DFT results

When the reaction Ru(C6H6)(chd)* → Ru(cyclo[CCHCHCHCHCH])(chd)* + H* on Ru(0001) precovered with 7.5 NH per nm² (1.59 nm² cell, chd: 1,3-cyclohexadiene) is calculated with RPBE//rev-vdW-DF2 (remark: it binds differently on the clean surface), the energy of the transition state less that on the clean surface, both relative to the gas is 1.02 eV.
We ran rev-vdW-DF2 on the elementary step MoO2Cl2* + Si* ⟶ MoO2Cl* + SiCl* on Si-precovered Mo(110) at 16.9 Si per nm² (supercell area of 1.12 nm²) (remark: this method missed its lab check on clean surfaces' barriers; the clean surface's value is doubtful) and found that its energy of the transition state less that on the clean surface, both relative to the gas is 3.79 eV.